Calculated properties

Formula, Case, Functional, Shortest bond from adsorbate Ge to surface Mo [Å], Shortest bond from adsorbate Cl to surface Mo [Å]
GeCl4 adsorbed on bare Mo(110), "coverage 0.89 per nm², reacted: split into Ge (on Mo) and 4 × Cl (on Mo), 4 Ge-Cl bonds opened", r²SCAN+rVV10, 2.49, 2.44